Computed values

At the GGA-PBE level, a nanosheet of WSSe shows a mean nearest-neighbour (NN) spacing of 2.493 Å, a geometric thickness (center to center of the outermost atoms) of 3.804 Å, a unit-cell edge length a of 3.252 Å, a b of 5.772 Å and a mean bond length between the W site and its 6 nearest neighbours of 2.517 Å.

According to GGA-PBE, HfZr2VN4 in P4mm (+2% biaxial strain in the (001) plane, other dimensions held) has a mean nearest-neighbour (NN) spacing of 2.184 Å, a shortest Zr nearest-neighbour distance of 2.155 Å and a longest Zr bond length in the first coordination shell of 2.384 Å.

At the GGA-PBEsol level, Ti2SrBaO6 in P4/mmm (constrained to the BaSrHf2O6 lattice) shows a mean nearest-neighbour (NN) spacing of 2.217 Å and a mean bond length between the Ti site and its 6 nearest neighbours of 2.060 Å.

At the GGA-PBEsol level, TaAlO4 in I-4m2 (constrained to the ScTaO4 lattice) shows a mean nearest-neighbour (NN) spacing of 2.027 Å and a mean bond length between the Al site and its 6 nearest neighbours of 2.039 Å.

At the GGA-PBEsol level, In2SbAlAs4 in P3m1 (constrained to the In2GaAlAs4 lattice) shows a mean nearest-neighbour (NN) spacing of 2.509 Å and a mean bond length between the Sb site and its 4 nearest neighbours of 2.674 Å.

At the GGA-PBEsol level, BiAlO3 in R3c (on the lattice of BiRuO3) shows a mean nearest-neighbour (NN) spacing of 2.050 Å and a mean bond length between the Al site and its 6 nearest neighbours of 1.991 Å.

At the GGA-PBEsol level, TaNb3V2C6 in C2/m (+1.6% uniaxial strain along [010], other dimensions held) shows a mean nearest-neighbour (NN) spacing of 2.140 Å, a shortest Nb nearest-neighbour distance of 2.174 Å and a longest Nb bond length in the first coordination shell of 2.263 Å.

According to PBE+D3(BJ), berndtite (SnS2) in P-3m1 (-3.6% equibiaxial strain in (0001), other strain components zero) has a mean nearest-neighbour (NN) spacing of 2.544 Å, a shortest S nearest-neighbour distance of 2.544 Å and a longest S bond length in the first coordination shell of 2.544 Å.

At the LDA level, Ni8CoMn3 in P4/mmm (shear strain of +3.38% between the [001] and [100] directions) shows a mean nearest-neighbour (NN) spacing of 2.399 Å, a shortest Mn nearest-neighbour distance of 2.394 Å and a longest Mn bond length in the first coordination shell of 2.493 Å.

According to GGA-PBE, RbKLa2Te4 in C2/m (+1.5% uniaxial strain along [001], other dimensions held) has a mean nearest-neighbour (NN) spacing of 3.361 Å, a shortest K nearest-neighbour distance of 3.645 Å and a longest K bond length in the first coordination shell of 3.697 Å.

According to rev-vdW-DF2, SnGeSe2 in Pmc21 (+1.5% equibiaxial strain in (001), other strain components zero) has a mean nearest-neighbour (NN) spacing of 2.644 Å, a shortest Se nearest-neighbour distance of 2.557 Å and a longest Se bond length in the first coordination shell of 2.834 Å.

At the GGA-PBEsol level, Sc2B2SbP3 in Fmm2 (constrained to the Al2B2SbP3 lattice) shows a mean nearest-neighbour (NN) spacing of 2.112 Å and a mean bond length between the Sc site and its 4 nearest neighbours of 2.472 Å.